{"formula": "oxygen vacancy near the SiO2/GaN(1-100) interface", "case": "0.7 Å from interface 1 in a-SiO2, coordinated by 1 Ga and 1 Si", "xc": "TASK", "remark": "one site in one model; the same calculation in HSE06 missed its lab check", "E(+1/0) − EV, with EV of GaN [eV]": 0.87}
{"formula": "rock-salt GaN co-doped with 4.17 at.% Zn and 4.17 at.% Sn (cation basis)", "case": "zero external stress, random alloy modelled by one Ga44Zn2Sn2N48 SQS", "xc": "DFT (LDA)", "remark": "the same calculation in r2SCAN+rVV10 missed its lab check", "energy relative to the wurtzite phase [meV per formula unit]": 839.4}